Calculated properties

cubic Sc$_2$AuCu [Fm$\bar{3}$m, cubic] by AM05 -> DOS near E$_F$ (about ±0.2 eV) 0.724 states/eV per atom, average Fermi velocity 4.006 10⁵ m/s
trigonal Cu$_3$Rh$_2$Pt [P3m1, trigonal] by PBEsol -> DOS near E$_F$ (about ±0.2 eV) 1.183 states/eV per atom, shear modulus (VRH average) 92.44 GPa, polycrystalline Young's modulus (Hill) 243.9 GPa, stiffness matrix element C11 387.4 GPa, stiffness matrix element C12 162.7 GPa, stiffness matrix element C13 142.4 GPa
tetragonal ZrNbCO [P4/mmm, tetragonal], at the lattice parameters of ZrNbCN by HSE06 -> DOS near E$_F$ (about ±0.2 eV) 0.314 states/eV per atom, average Fermi velocity 9.071 10⁵ m/s
Ru5Ni [P-6m2], at 5 GPa by WC -> DOS near E$_F$ (about ±0.2 eV) 0.949 states/eV per atom
tetragonal Ni$_5$SiAs [P4/mmm, tetragonal] by LDA -> DOS near E$_F$ (about ±0.2 eV) 0.532 states/eV per atom
hexagonal W$_2$Al [P6$_3$/mmc, hexagonal] by r2SCAN -> DOS near E$_F$ (about ±0.2 eV) 0.640 states/eV per atom, ħω_p (directional average) 5.077 eV, Drude ħω_p (ab-plane component) 5.022 eV, Drude ħω_p (c-axis component) 5.184 eV, (ρλ)_avg over directions 9.699 10⁻¹⁶ Ω m², (ρλ)_ab 9.545 10⁻¹⁶ Ω m²
2H-tantalum diselenide [P6$_3$/mmc, hexagonal] by SCAN -> DOS near E$_F$ (about ±0.2 eV) 0.785 states/eV per atom
cubic KSrMgIn [F$\bar{4}$3m, cubic] by r2SCAN -> DOS near E$_F$ (about ±0.2 eV) 0.884 states/eV per atom, average Fermi velocity 4.932 10⁵ m/s, ħω_p (directional average) 4.252 eV, (ρλ)_avg over directions 15.66 10⁻¹⁶ Ω m²